Computed values

Fe1 Mn1 W1 (space group Imma) was studied in r²SCAN, where its (ρλ)_max (worst transport axis) equals 26.0 ×10⁻¹⁶ Ω m².

Ca3Ag2Ge2 (space group Pbcm) was studied in r²SCAN, where its (ρλ)_max (worst transport axis) equals 200 ×10⁻¹⁶ Ω m².

Within r²SCAN, Ga2 Si1 Sn1 Sr3 (space group Imm2) is found to have a (ρλ)_max (worst transport axis) of 208 ×10⁻¹⁶ Ω m².

Within r²SCAN, Au7 Zn2 (space group P3̄m1) is found to have a (ρλ)_max (worst transport axis) of 11.2 ×10⁻¹⁶ Ω m².

Within r²SCAN, ordered Ba₀.₅Ca₀.₅Ge (space group Pnma) is found to have a (ρλ)_max (worst transport axis) of 153 ×10⁻¹⁶ Ω m².

Ca1 Pd9 Sr2 (space group R3̄m) was studied in r²SCAN, where its (ρλ)_max (worst transport axis) equals 30.4 ×10⁻¹⁶ Ω m².

Pd6 Te1 V1 (space group P4/mmm) was studied in r²SCAN, where its (ρλ)_max (worst transport axis) equals 21.0 ×10⁻¹⁶ Ω m².

Within r²SCAN, Co4 Ir1 S8 (space group C2/m) is found to have a (ρλ)_max (worst transport axis) of 286 ×10⁻¹⁶ Ω m².

Within r²SCAN, As4 Ni2 Pd2 Ti2 Zr1 (space group Pm) is found to have a (ρλ)_max (worst transport axis) of 140 ×10⁻¹⁶ Ω m².

Pd2 Pr1 Si2 (space group I4/mmm) was studied in r²SCAN, where its (ρλ)_max (worst transport axis) equals 14.9 ×10⁻¹⁶ Ω m².

Au6 Ba2 Bi1 Si1 (space group R3̄m) was studied in r²SCAN, where its (ρλ)_max (worst transport axis) equals 49.8 ×10⁻¹⁶ Ω m².

Within r²SCAN, Sr2CuSi3 (space group Fmmm) is found to have a (ρλ)_max (worst transport axis) of 140 ×10⁻¹⁶ Ω m².

Within r²SCAN, Ti4Ru3Pd (space group Pmmm) is found to have a (ρλ)_max (worst transport axis) of 28.2 ×10⁻¹⁶ Ω m².

SrLaGa (space group Pnma) was studied in r²SCAN, where its (ρλ)_max (worst transport axis) equals 883 ×10⁻¹⁶ Ω m².

Ru4PtGa5 (space group P4/mmm) was studied in r²SCAN, where its (ρλ)_max (worst transport axis) equals 18.8 ×10⁻¹⁶ Ω m² and its spin polarization P of the electric current equals -1 %.

As4 Hf1 Ni2 Pd2 Zr2 (space group Pm) was studied in r²SCAN, where its (ρλ)_max (worst transport axis) equals 222 ×10⁻¹⁶ Ω m².

Lu1 Pt1 Si1 (space group Pnma) was studied in r²SCAN, where its (ρλ)_max (worst transport axis) equals 25.4 ×10⁻¹⁶ Ω m².

Within r²SCAN, ordered Ta₀.₂₅Nb₀.₇₅Mn (space group P4/mmm) is found to have a (ρλ)_max (worst transport axis) of 16.4 ×10⁻¹⁶ Ω m².

Within r²SCAN, Al2 Fe1 Ir3 (space group P4/mmm) is found to have a (ρλ)_max (worst transport axis) of 53.0 ×10⁻¹⁶ Ω m² and a spin polarization P of the electric current of 19 %.

Within r²SCAN, Al4 Hf2 Mo3 (space group Fmmm) is found to have a (ρλ)_max (worst transport axis) of 19.9 ×10⁻¹⁶ Ω m².

Ba1 Co1 La1 O4 (space group Cm) was studied in r2SCAN+U, where its (ρλ)_max (worst transport axis) equals 583 ×10⁻¹⁶ Ω m² and its spin polarization P of the electric current equals 100 %.

Co1 Zr2 (space group C2/m) was studied in r²SCAN, where its (ρλ)_max (worst transport axis) equals 22.7 ×10⁻¹⁶ Ω m².

Co3Ni12Pt (space group P4/mmm) was studied in r²SCAN, where its (ρλ)_max (worst transport axis) equals 7.84 ×10⁻¹⁶ Ω m² and its spin polarization P of the electric current equals 53 %.

Within r²SCAN, Ag1 Ca1 Si3 Sr1 (space group Fmmm) is found to have a (ρλ)_max (worst transport axis) of 130 ×10⁻¹⁶ Ω m².

SmRe4Si2 (space group P42/mnm) was studied in r²SCAN, where its (ρλ)_max (worst transport axis) equals 20.5 ×10⁻¹⁶ Ω m².

Within r²SCAN, CrPd6Al (space group Cmmm) is found to have a (ρλ)_max (worst transport axis) of 23.4 ×10⁻¹⁶ Ω m².

Within r²SCAN, Y2VIr4Ge3 (space group P-4m2) is found to have a (ρλ)_max (worst transport axis) of 113 ×10⁻¹⁶ Ω m².

Ag1 Ca1 Tl1 (space group P6̄m2) was studied in r²SCAN, where its (ρλ)_max (worst transport axis) equals 16.2 ×10⁻¹⁶ Ω m².

Within r²SCAN, Mn7 W6 (space group R3̄m) is found to have a (ρλ)_max (worst transport axis) of 29.0 ×10⁻¹⁶ Ω m².

Within r²SCAN, Be1 Pd6 Sb2 (space group P6̄2m) is found to have a (ρλ)_max (worst transport axis) of 19.7 ×10⁻¹⁶ Ω m².

NiCr5S8 (space group P-1) was studied in r²SCAN, where its (ρλ)_max (worst transport axis) equals 99.5 ×10⁻¹⁶ Ω m² and its spin polarization P of the electric current equals 100 %.

Within r²SCAN, ErNi3Al9 (space group R32) is found to have a (ρλ)_max (worst transport axis) of 34.3 ×10⁻¹⁶ Ω m².